PET-OMAD-S (machine-learned potential) gives CdHgSe2 (space group P-4m2) (+1% biaxial strain in (001), no Poisson relaxation) a strain energy of 1.849 meV atom⁻¹ and a half-trace of the in-plane stress tensor (compression negative) of 1.016 GPa. PBEsol gives a 2D form of MoSSe (biaxial in-plane strain ε = +6%) a strain energy of 92.24 meV atom⁻¹ and a mean normal membrane stress (tension positive) of 7.538 N/m. r2SCAN predicts that Ti3MoSi4 (space group Pmmm) ((010) in-plane biaxial strain of -2.25%) (remark: doubtful) has a strain energy of 14.88 meV atom⁻¹. SevenNet-0 (machine-learned potential) predicts that a 2D form of Sb2SeTe2 (+1.5% uniaxial strain along the shortest lattice vector) has a strain energy of 0.621 meV atom⁻¹ and a uniaxial membrane stress (negative in compression) of 0.430 N/m. PBE predicts that Al4SbPAs2 (space group Pm) (uniaxially strained by +1.5% along [001]) has a strain energy of 1.719 meV atom⁻¹ and a stress along the uniaxial loading direction (positive for tension) of 1.510 GPa. EAM (force field) gives CoPd (space group P3m1) (uniaxially strained by +1.2% along [0001]) a strain energy of 1.128 meV atom⁻¹ and a stress along the uniaxial loading direction (positive for tension) of 2.294 GPa. PET-MAD-S 1.6 (machine-learned potential) predicts that GeSi2 (space group P-3m1) (-1.2% biaxial strain in the (0001) plane) has a strain energy of 3.610 meV atom⁻¹ and a half-trace of the in-plane stress tensor (compression negative) of -2.344 GPa. PW91 predicts that Ti12In2TlSn (space group P-6m2) (uniaxially strained by +2.25% along [0001]) (remark: doubtful: it includes the strain energy of another functional's geometry) has a strain energy of -0.770 meV atom⁻¹.